DFT (r2SCAN) gives the (110) surface of Y8IrZn2 (C2/m) (14.5 Å film) an average nearest-neighbour interatomic distance of 2.852 Å, a distance between the top and bottom atomic planes of the slab of 14.11 Å and a minimum distance between any two atoms of 2.696 Å.